Calculated properties

Compound  Space group  Case  observed  Functional  Remark  Result
monoclinic C<sub>7</sub>H<sub>3</sub>F<sub>2</sub>N  P2<sub>1</sub>/m, #11  pressure: 2 GPa  -  LDA  doubtful  direction-averaged hole mass m<sub>h</sub> (harmonic mean) 2.521 m_0
tetragonal BaMgTe<sub>2</sub>  P4/mmm, #123  -  -  TASK  -  direction-averaged hole mass m<sub>h</sub> (harmonic mean) 0.391 m_0
monoclinic MgCu<sub>2</sub>SiSSe<sub>3</sub>  Cm, #8  under biaxial strain of -0.8% in the (001) plane  -  r2SCAN  -  direction-averaged hole mass m<sub>h</sub> (harmonic mean) 0.517 m_0; strain energy 0.697 meV/atom; mean biaxial stress (tension positive) -0.674 GPa
face-centered cubic argon  -  -  -  LDA  doubtful  direction-averaged hole mass m<sub>h</sub> (harmonic mean) 3.281 m_0
tetragonal Sr<sub>3</sub>TiGeO<sub>7</sub>  I4mm, #107  at the lattice parameters of Sr<sub>3</sub>TiSnO<sub>7</sub>  -  HSE06  doubtful  direction-averaged hole mass m<sub>h</sub> (harmonic mean) 1.617 m_0
PbCd2SeTe2  Cm  -  -  PBEsol  -  direction-averaged hole mass m<sub>h</sub> (harmonic mean) 0.603 m_0
monoclinic ordered CdSe<sub>0.75</sub>Te<sub>0.25</sub>  Cm, #8  under biaxial strain of +1.2% in the (100) plane  -  r2SCAN  -  direction-averaged hole mass m<sub>h</sub> (harmonic mean) 0.260 m_0; strain energy 1.830 meV/atom; mean biaxial stress (tension positive) 0.931 GPa
tetragonal Nb<sub>9</sub>AsO<sub>25</sub>  P4/n, #85  uniaxially strained by -1.5% along [110]  -  r2SCAN  -  direction-averaged hole mass m<sub>h</sub> (harmonic mean) 3.787 m_0; strain energy 2.096 meV/atom; uniaxial stress σ (positive in tension) -3.308 GPa
rhombohedral IGZO (InGaZnO<sub>4</sub>)  R3m, #160  under biaxial strain of +3% in the (11-20) plane  -  vdW-DF3-opt2  -  direction-averaged hole mass m<sub>h</sub> (harmonic mean) 0.941 m_0
tetragonal AgCuAlInSe<sub>4</sub>  I-4, #82  -  -  r²SCAN+D3(BJ)  -  direction-averaged hole mass m<sub>h</sub> (harmonic mean) 0.223 m_0
36H-silicon carbide  P3m1, #156  +2.25% shear deformation between [0001] and [11-20]  SiC (6H, P63mc): hole mass 1 m_e (p-type, Hall measurements)  r2SCAN  doubtful: the result may have an error that comes from the set-up or the analysis  direction-averaged hole mass m<sub>h</sub> (harmonic mean) 1.105 m_0
rhombohedral NaLaHf<sub>2</sub>O<sub>6</sub>  R3, #146  -  -  HSE06  doubtful  direction-averaged hole mass m<sub>h</sub> (harmonic mean) 4.264 m_0
rhombohedral MgCd<sub>4</sub>Se<sub>2</sub>Te<sub>3</sub>  R3m, #160  -  -  r2SCAN  -  direction-averaged hole mass m<sub>h</sub> (harmonic mean) 0.308 m_0
C6Br4S4  P21/c  -  -  r²SCAN+D3(BJ)  -  direction-averaged hole mass m<sub>h</sub> (harmonic mean) 1.265 m_0
rhombohedral LuBiC<sub>3</sub>N<sub>6</sub>  R3, #146  under biaxial strain of -2% in the (0001) plane  -  HLE16  doubtful  direction-averaged hole mass m<sub>h</sub> (harmonic mean) 2.588 m_0
cubic Rb<sub>2</sub>NaNF<sub>6</sub>  Fm-3m, #225  at the lattice parameters of Cs<sub>2</sub>NaNF<sub>6</sub>  -  HSE06  doubtful  direction-averaged hole mass m<sub>h</sub> (harmonic mean) 6.683 m_0
triclinic PN<sub>2</sub>Cl<sub>5</sub>  P1, #1  -  -  rev-vdW-DF2  doubtful  direction-averaged hole mass m<sub>h</sub> (harmonic mean) 5.493 m_0
monoclinic Cs<sub>2</sub>InSb  P2<sub>1</sub>/m, #11  uniaxially strained by -1% along [010]  -  PBEsol  doubtful: the gap is so narrow that the bands may be inverted  direction-averaged hole mass m<sub>h</sub> (harmonic mean) 0.853 m_0
monoclinic C<sub>5</sub>H<sub>4</sub>O<sub>3</sub>  P2<sub>1</sub>/c, #14  pressure: 2 GPa  -  rVV10  doubtful  direction-averaged hole mass m<sub>h</sub> (harmonic mean) 6.938 m_0
rhombohedral Sr<sub>2</sub>TeCl<sub>2</sub>  R-3m, #166  -  -  vdW-DF-cx  -  direction-averaged hole mass m<sub>h</sub> (harmonic mean) 0.664 m_0; Hill shear modulus 13.65 GPa; modulus of elasticity (Hill average) 35.29 GPa; elastic tensor component C<sub>11</sub> 61.52 GPa; elastic tensor component C<sub>12</sub> 20.66 GPa
C12H10Cl2ZnN2O4  P-1  -3% uniaxial strain along [100]  -  rVV10  doubtful  direction-averaged hole mass m<sub>h</sub> (harmonic mean) 1.308 m_0
cubic Au<sub>2</sub>MoO<sub>4</sub>  Fd-3m, #227  -  -  LAK  -  direction-averaged hole mass m<sub>h</sub> (harmonic mean) 2.741 m_0
lithium niobite (LiNbO<sub>2</sub>)  -  uniaxially strained by -2.4% along [11-20]  -  PBEsol  -  direction-averaged hole mass m<sub>h</sub> (harmonic mean) 0.674 m_0; strain energy 7.556 meV/atom; uniaxial stress σ (positive in tension) -10.52 GPa
TiSSe4O12  P-1  -  -  PBEsol  -  direction-averaged hole mass m<sub>h</sub> (harmonic mean) 1.175 m_0
Be3Zn3S4Te2  P3m1  -  -  BEEF-vdW  -  direction-averaged hole mass m<sub>h</sub> (harmonic mean) 0.380 m_0
monoclinic Pb<sub>2</sub>Zn<sub>2</sub>Se<sub>3</sub>Te  C2, #5  -  -  vdW-DF-C09  doubtful  direction-averaged hole mass m<sub>h</sub> (harmonic mean) 0.579 m_0
monoclinic lead tetrafluoride (PbF<sub>4</sub>)  C2/c, #15  -  -  MGGAC  doubtful  direction-averaged hole mass m<sub>h</sub> (harmonic mean) 2.877 m_0
Al2SSe2  Cc  -1% uniaxial strain along [001]  -  PBEsol  doubtful  direction-averaged hole mass m<sub>h</sub> (harmonic mean) 0.723 m_0
cubic silver tetracyanoborate (AgBC<sub>4</sub>N<sub>4</sub>)  P-43m, #215  -  -  LDA  doubtful  direction-averaged hole mass m<sub>h</sub> (harmonic mean) 5.573 m_0
rhombohedral Al<sub>7</sub>Sb<sub>5</sub>As<sub>2</sub>  R3m, #160  under biaxial strain of -1% in the (0001) plane  -  TASK  -  direction-averaged hole mass m<sub>h</sub> (harmonic mean) 0.302 m_0
tetragonal lanthanum tantalate (LaTaO<sub>4</sub>)  I4<sub>1</sub>/amd, #141  -  -  vdW-DF-cx  doubtful  direction-averaged hole mass m<sub>h</sub> (harmonic mean) 1.587 m_0
Li2CaMgF6  R3  -  -  HSE06  doubtful  direction-averaged hole mass m<sub>h</sub> (harmonic mean) 2.488 m_0